DFT results

HSE06 gives Cu2GeSe8SiTl2 [C2, monoclinic] a calculated lowest direct band-gap energy E_dir of 1.195 eV.

TPSSh predicts that H6NiPb [R-3m, rhombohedral] (-2.4% isotropic strain within the (10-10) plane) has a calculated lowest direct band-gap energy E_dir of 3.081 eV.